Calculated properties

formula  symmetry  method  avg. NN distance at the V site (11 neighbors) [Å]
vanadium diarsenide (VAs2)  C2/m  r2SCAN  2.738